According to RPBE at r²SCAN's lattice, Al on Si's site next to C on Si's site in 3C-SiC (F-43m) (3C polytype, charge -1, Cs symmetry) has a mean distance from C to 4 C neighbours (for the defect's C) of 1.665 Å.